First-principles data

When Cs<sub>2</sub>CuAuCl<sub>2</sub>Br<sub>4</sub> in #139 is calculated with PET-MAD-S 1.6+D3(BJ) (machine-learned potential), the lowest zone-center optical phonon frequency (negative if imaginary) is 22.40 cm-1.
When Y<sub>5</sub>LuRu<sub>4</sub>Ni<sub>2</sub> in #139 is calculated with HSE06 hybrid DFT, the atomic volume is 19.2 Å^3/atom.